compound & case & theory & remark & result \\
\hline
cyclo[C(CH$_{2}$CH$_{3}$)CH(O)CHCHCH]* → EtCp* + O* on Rh(100) & - & harmonic transition-state theory on rev-vdW-DF2 & this method missed its lab check on barriers & lg(k$_{fwd}$/s⁻¹) at 200 °C 6.8; lg(k$_{fwd}$/s⁻¹) at 300 °C 8.0; lg(k$_{fwd}$/s⁻¹) at 400 °C 8.8; log10(k$_{rev}$/s⁻¹) at 300 °C, per site at unit coverages -0.7 \\
monoclinic zirconia & Cl$_{\mathrm{O}}$-La$_{\mathrm{Zr}}$ complex, charge -1, spin 1/2, on the O site with 3 Zr at a mean 2.09 Å, about C1 symmetry, nucleus: La with 6 O at 2.24 to 2.47 Å and 1 Cl at 2.78 Å, part of the defect, 3.66 Å from the atom with the most spin & hybrid DFT (HSE06) & - & atomic spin population (Voronoi partitioning) 0.003 electrons; d-orbital spin population in the atom's PAW sphere 0.001 electrons \\
substitutional Zr at the Si site 0.3 Å below the Ni/Si-terminated NiSi(111) surface & axis convention b < a < c & rev-vdW-DF2 & - & height of Zr relative to the top atomic plane of the clean surface -0.02 Å; Zr offset from the lattice site 0.75 Å; shortest Zr–Ni distance 2.48 Å; shortest Zr–Si distance 2.74 Å; Bader net atomic charge Q(Zr) 1.41 e; maximum host-atom displacement 0.25 Å \\
protolysis reaction Ti(CH3)Cl3(g) + (CH3)2NNH2(g) → Ti(CH3N(CH3)NH)(CH3)Cl2(g) + HCl(g) & - & ωB97M-V//ωB97X-D3(BJ) & this method missed its lab check on activation energies & singlet TS enthalpy relative to isolated reactants (T = 298 K) 18.3 kJ mol⁻¹ \\